DFT results

At the GGA-PBE level, MgZnSe2 in P3m1, trigonal (-1% uniaxial strain along [1-100]) shows a lowest q = 0 optical phonon frequency ν_opt (minus sign if imaginary) of 52.42 cm-1, a relative permittivity ε_r (electronic contribution, averaged over directions) of 5.864 and a directionally averaged long-wavelength refractive index of 2.422.

At the GGA-PBEsol level, Zn2Cd4SeTe5 in Pmm2 shows a lowest q = 0 optical phonon frequency ν_opt (minus sign if imaginary) of 28.62 cm-1.

At the GGA-PBEsol level, Ti3AuC in Pm-3m shows a lowest q = 0 optical phonon frequency ν_opt (minus sign if imaginary) of 127.7 cm-1.

According to Buckingham (force field), anatase titanium dioxide in I41/amd, tetragonal (-2% biaxial strain in the (110) plane) has a lowest q = 0 optical phonon frequency ν_opt (minus sign if imaginary) of 212.2 cm-1.

At the PBE+D3(BJ) level, VSn2S6 in P-3m1, trigonal shows a lowest q = 0 optical phonon frequency ν_opt (minus sign if imaginary) of -154.8 cm-1.

According to GFN1-xTB (tight binding), Ge3Si in P-4m2, tetragonal (-1% biaxial strain in the (100) plane) has a lowest q = 0 optical phonon frequency ν_opt (minus sign if imaginary) of 65.46 cm-1.

At the WC level, layered α-lithium aluminate (+1% biaxial strain in the (0001) plane) shows a lowest q = 0 optical phonon frequency ν_opt (minus sign if imaginary) of 248.8 cm-1.

According to GGA-PBEsol, cubic scandium nitride (+3% biaxial strain in the (111) plane) has a lowest q = 0 optical phonon frequency ν_opt (minus sign if imaginary) of 243.2 cm-1.

At the PET-MAD-S 1.6+D3(BJ) (machine-learned potential) level, NaPF4 in R-3m, rhombohedral shows a lowest q = 0 optical phonon frequency ν_opt (minus sign if imaginary) of -356.8 cm-1.

At the PET-OMAD-S (machine-learned potential) level, Sn3N4 in P31c shows a lowest q = 0 optical phonon frequency ν_opt (minus sign if imaginary) of 60.43 cm-1.

At the GGA-PBEsol level, CsCrS2 in R-3m shows a lowest q = 0 optical phonon frequency ν_opt (minus sign if imaginary) of 72.03 cm-1.

At the PET-MAD-S 1.6 (machine-learned potential) level, wurtzite ZnSe in P63mc (+3% biaxial strain in the (0001) plane) shows a lowest q = 0 optical phonon frequency ν_opt (minus sign if imaginary) of 54.97 cm-1.

According to PET-OMAD-S (machine-learned potential), InB2N3 in Cmc21, orthorhombic has a lowest q = 0 optical phonon frequency ν_opt (minus sign if imaginary) of 94.19 cm-1.

At the r2SCAN+rVV10 level, SnGeO2 in P4/nmm, tetragonal (-1.5% biaxial strain in the (001) plane) shows a lowest q = 0 optical phonon frequency ν_opt (minus sign if imaginary) of 34.75 cm-1.

According to GGA-PBE, K2TaNbO6 in P4/mmm, tetragonal (+1.2% uniaxial strain along [001]) has a lowest q = 0 optical phonon frequency ν_opt (minus sign if imaginary) of -229.3 cm-1.

According to GGA-PBEsol, SnSiC2 in P3m1, trigonal has a lowest q = 0 optical phonon frequency ν_opt (minus sign if imaginary) of 165.9 cm-1, a relative permittivity ε_r (electronic contribution, averaged over directions) of 8.339, a directionally averaged long-wavelength refractive index of 2.888 and a birefringence (n_e − n_o) of 0.149.

According to MACE-MPA-0 (machine-learned potential), InAlN2 in P3m1, trigonal (+0.5% uniaxial strain along [0001]) has a lowest q = 0 optical phonon frequency ν_opt (minus sign if imaginary) of 139.5 cm-1.

At the GGA-PBE level, In3P2Sb in Imm2, orthorhombic shows a lowest q = 0 optical phonon frequency ν_opt (minus sign if imaginary) of 48.51 cm-1.

According to SevenNet-l3i5 (machine-learned potential), NbCu in R-3m has a lowest q = 0 optical phonon frequency ν_opt (minus sign if imaginary) of 91.43 cm-1.

At the Stillinger-Weber (force field) level, Cd4HgS5 in Imm2, orthorhombic shows a lowest q = 0 optical phonon frequency ν_opt (minus sign if imaginary) of 66.08 cm-1.

According to GGA-PBE, L10 NiFe in P4/mmm has a lowest q = 0 optical phonon frequency ν_opt (minus sign if imaginary) of 204.1 cm-1.

According to PET-OMAD-S (machine-learned potential), SrAu2 in P6/mmm (-0.5% biaxial strain in the (0001) plane) has a lowest q = 0 optical phonon frequency ν_opt (minus sign if imaginary) of 58.00 cm-1.

According to GGA-PBEsol, ZnSiN2 (zinc silicon nitride) in P3m1, trigonal (-0.8% uniaxial strain along [1-100]) has a lowest q = 0 optical phonon frequency ν_opt (minus sign if imaginary) of 161.1 cm-1.

According to PET-OMat-S (machine-learned potential), RhNiAl2 in P4/mmm (-2.4% biaxial strain in the (001) plane) has a lowest q = 0 optical phonon frequency ν_opt (minus sign if imaginary) of 145.5 cm-1.